DFT results

Compound & System & Functional & Remark & E$_t$ − E$_v$ (+2/+1), Si [eV] \\
\hline
O vacancy near the interface of ZrO$_2$/SiO$_2$ on Si(001) & 2.3 Å inside a-SiO$_2$, from interface 3, the second interface of SiO$_2$ with ZrO$_2$, at a 2-fold Si-coordinated site & r2SCAN meta-GGA & one site in one model; a metastable level in HSE06; includes a wider rearrangement of the stack; not converged with the cell's size; the same calculation in HSE06 missed its lab check & 0.44 \\